Within r2SCAN, the (111) surface of L12 LaSn3 in Pm-3m is found to have a NH₃ adsorption energy ΔE_ads in the molecular state from r2SCAN of -0.81 eV.

Within r2SCAN, the (110) surface of Hf4VTe4 in I4/m is found to have a NH₃ adsorption energy ΔE_ads in the molecular state from r2SCAN of -1.06 eV.

Within r2SCAN, a (101) slab of ordered Ba₂Ge₀.₅Si₀.₅ in P4/mmm is found to have a NH₃ adsorption energy ΔE_ads in the molecular state from r2SCAN of -0.57 eV.

Within r2SCAN, a (210) slab of UFeAs in Pnma is found to have a NH₃ adsorption energy ΔE_ads in the molecular state from r2SCAN of -0.93 eV.

The (001) surface of ZnMnSnO4 in P4122 was studied in r2SCAN, where its NH₃ adsorption energy ΔE_ads in the molecular state from r2SCAN equals -0.62 eV.

A (103) slab of YMn₂Si₂ in I4/mmm was studied in r2SCAN, where its NH₃ adsorption energy ΔE_ads in the molecular state from r2SCAN equals -0.96 eV.

A (100) slab of MgNi₄In in F4̄3m was studied in r2SCAN, where its NH₃ adsorption energy ΔE_ads in the molecular state from r2SCAN equals -0.97 eV.

A (110) slab of Ca₆PbSiO₂ in Fm3̄m was studied in r2SCAN, where its NH₃ adsorption energy ΔE_ads in the molecular state from r2SCAN equals -0.78 eV.

A (101) slab of Fe₅Sn₇ in I4mm was studied in r2SCAN, where its NH₃ adsorption energy ΔE_ads in the molecular state from r2SCAN equals -1.10 eV.

A (201) slab of Mn₄N₃ in Cmmm was studied in r2SCAN, where its NH₃ adsorption energy ΔE_ads in the molecular state from r2SCAN equals -0.48 eV.

Within r2SCAN, a (111) slab of MnAlSi in P4/nmm is found to have a NH₃ adsorption energy ΔE_ads in the molecular state from r2SCAN of -0.89 eV.

Within r2SCAN, a (100) slab of CaAgGe in Pnma is found to have a NH₃ adsorption energy ΔE_ads in the molecular state from r2SCAN of -0.96 eV.

Within r2SCAN, a (112) slab of ThAu₂InAl in P4/nmm is found to have a NH₃ adsorption energy ΔE_ads in the molecular state from r2SCAN of -1.18 eV.

The (112) surface of GdCo2AsN in Cmcm was studied in r2SCAN, where its NH₃ adsorption energy ΔE_ads in the molecular state from r2SCAN equals -0.94 eV.

Within r2SCAN, a (112̄0) slab of SrLaIn₂As₃ in P3m1 is found to have a NH₃ adsorption energy ΔE_ads in the molecular state from r2SCAN of -0.94 eV.

A (100) slab of BiSc₄Te₃ in I4/mmm was studied in r2SCAN, where its NH₃ adsorption energy ΔE_ads in the molecular state from r2SCAN equals -1.00 eV.

A (010) slab of ordered Ca₂Ge₀.₅Si₀.₅ in Pmc2₁ was studied in r2SCAN, where its NH₃ adsorption energy ΔE_ads in the molecular state from r2SCAN equals -0.79 eV.

The (001) surface of La18OTe35 in Pm was studied in r2SCAN, where its NH₃ adsorption energy ΔE_ads in the molecular state from r2SCAN equals -1.11 eV.

The (001) surface of PrTiO3 in Pnma was studied in r2SCAN, where its NH₃ adsorption energy ΔE_ads in the molecular state from r2SCAN equals -0.88 eV.

A (111) slab of CrB-type tungsten monoboride was studied in r2SCAN, where its NH₃ adsorption energy ΔE_ads in the molecular state from r2SCAN equals -1.23 eV.

The (131) surface of Zr6C5N in C2/m was studied in r2SCAN, where its NH₃ adsorption energy ΔE_ads in the molecular state from r2SCAN equals -0.81 eV.

A (110) slab of full-Heusler Co₂TiSn was studied in r2SCAN, where its NH₃ adsorption energy ΔE_ads in the molecular state from r2SCAN equals -1.11 eV.

A (103) slab of ThAu₂AlSi in P4/nmm was studied in r2SCAN, where its NH₃ adsorption energy ΔE_ads in the molecular state from r2SCAN equals -1.13 eV.

The (011) surface of Sr2Zn2SnSi in Pmmn was studied in r2SCAN, where its NH₃ adsorption energy ΔE_ads in the molecular state from r2SCAN equals -0.77 eV.